Simulation summary

Formula  Space group  Case  Method  Remark  Result  experiment
tetragonal NbO(AsO4)  P4/n  -  r2SCAN0  -  volume per atom 12.4 Å³ per atom  -
chalcopyrite LiGaTe2  -  -  r2SCAN+rVV10  -  theoretical density 4.67 g/cm3; energy relative to the most stable decomposition products -20 meV/atom; cohesive energy 3.13 eV per atom  -
MgZnAl2GeTe3  Pc  -  HSE  -  volume per atom 29.0 Å³ per atom  -
tetragonal Be4HfO6  I-42m  -  HSE  -  calculated E_g^dir 4.76 eV; calculated E_gap with SO coupling 4.28 eV  -
cubic YPd2  Fd-3m  (110) facet  r²SCAN  -  work function φ 3.78 eV  -
cubic LiAg2CeF6  Fm-3m  -  HSE  the magnetic order is undecided  magnetic moment 0.10 μ_B/atom  -
monoclinic LiAgCuMg4In2AlS10  P2_1  -  r²SCAN  -  theoretical density 3.20 g/cm3; energy relative to the most stable decomposition products 18 meV/atom; cohesive energy 3.84 eV per atom  -
rhombohedral NaLaTi2O6  R32  -  HSE  -  calculated E_g^dir 3.73 eV; theoretical density 5.15 g/cm3; energy relative to the most stable decomposition products 27 meV/atom  -
rhombohedral Lu6Y4Te15  R-3c  -  r2SCAN+D4  -  magnetic moment 0.00 μ_B/atom  -
Sr29La2O32  C2/m  (110) surface  r²SCAN  may be polar  surface formation energy 0.81 J/m2  -
orthorhombic Mo3Ge2Si4  Immm  (021) facet  r²SCAN  -  work function φ 4.84 eV  -
NASICON-type MgTi4(PO4)6  -  -  HSE  -  calculated E_g^dir 4.40 eV; theoretical density 2.99 g/cm3; energy relative to the most stable decomposition products -4 meV/atom  -
Sc3Hf6Ti3AsTe23  P31m  -  revTPSS  -  volume per atom 28.7 Å³ per atom  -
triclinic Lu14ZrTe18  P-1  -  r2SCAN+rVV10  -  magnetic moment 0.00 μ_B/atom  -
rhombohedral KBa6CaBi3Te3  R3  (21-31) facet  r2SCAN+rVV10  may be polar  surface formation energy 0.60 J/m2  -
delta-Ni2Si  -  C interstitial  r²SCAN  -  C binding energy (one added atom) -2.76 eV; lattice volume expansion due to a single carbon interstitial 8.8 Å3; net spin moment change of the simulation cell after inserting one carbon atom 0.00 μ_B  -
rhombohedral Ba2Pd3Ag14  R-3m  -  r²SCAN  -  volume per atom 20.0 Å³ per atom  -
orthorhombic PaO(BO3)  Amm2  -  HSE  -  calculated E_g^dir 5.03 eV  -
orthorhombic Nb4C3  Cmmm  -  r²SCAN  -  volume per atom 12.6 Å³ per atom  -
orthorhombic La2WO6  Fddd  -  HSE  -  calculated VBM–CBM gap 3.92 eV  -
cubic TcN  Pm-3m  -  r²SCAN  -  ΔH_f -0.10 eV per atom  -
monoclinic Ag4Hg4V3O12(AsO4)  C2  -  HSE  -  calculated E_gap with SO coupling 2.49 eV  -
monoclinic Rb2Pt2CuAg  C2/m  -  r²SCAN  -  magnetic moment 0.00 μ_B/atom  -
InTe  C2/m  -  r²SCAN  -  theoretical density 5.28 g/cm3; energy relative to the most stable decomposition products 8 meV/atom; cohesive energy 2.80 eV per atom  InTe (tetragonal, I4/mcm): density 6.29 g/cm³
orthorhombic CsSnBr3  -  -  HSE06+D3  -  calculated VBM–CBM gap 1.22 eV  -
hexagonal YRhIn  P-62m  neutral In vacancy  r²SCAN  -  net moment change per monovacancy (ΔM_vac) 0.00 μ_B  -
rhombohedral Ca2LaTaO6  R3  -  r²SCAN  -  magnetic moment 0.00 μ_B/atom  -
Zr3InC2Bi  P3m1  (0001) surface  r²SCAN  -  surface formation energy 0.22 J/m2  -
CuTa2O6  P1  interstitial He  r²SCAN  -  net spin moment change of the simulation cell after inserting one helium atom 0.00 μ_B  -
monoclinic CsSc5Hf2Se6S6  C2/m  -  r2SCAN+rVV10  -  rigidity modulus 20 GPa; E 51 GPa  -
tetragonal Ba3Cu2Se2F4  I4/mmm  (102) facet  r²SCAN  -  surface formation energy 0.47 J/m2  -
mariinskite (BeCr2O4)  -  -  HSE  -  calculated VBM–CBM gap 4.58 eV  -